Simulation summary

formula  space group  theory  bulk elastic modulus [GPa]
Y₃BiTe₂  P3̄m1, No. 164  r2SCAN+rVV10  65